Ga2AlAs2Sb in Cm, (010) surface, 4.2 Å film; LDA (remark: doubtful: it includes the strain energy of another functional's geometry); surface energy 0.64 J m⁻²
Sc in Fm-3m, #225, (1 1 1) surface plane, 8.1 Å film; PET-MAD-S 1.6 (machine-learned potential); surface energy 1.39 J m⁻²
TiNbC in P3m1, #156, (11-20) surface plane, 7.7 Å film; PBEsol; DOS within ~0.2 eV of E_F 0.840 states/eV per atom
orthorhombic RuB2, (1 0 0) surface plane, 8.6 Å film; PBEsol; E_vac − E_F 5.11 eV
Mg2ZnO3 in Immm, #71, (0 0 1) surface plane, 13.6 Å film; HSE06@PBE; calculated energy gap 3.07 eV
CuPt in P4/mmm, #123, (1 1 0) surface plane, 5.9 Å film; LDA; E_vac − E_F 5.64 eV
Zr2HfNbO8 in I-42m, #121; SevenNet-0 (machine-learned potential); formation energy from the elements -3.12 eV atom⁻¹
LiNH2O3 in P21/c, sheet, 1 layer; rev-vdW-DF2 (remark: doubtful); directional harmonic mean hole mass ⟨1/m_h*⟩⁻¹ 4.316 m_e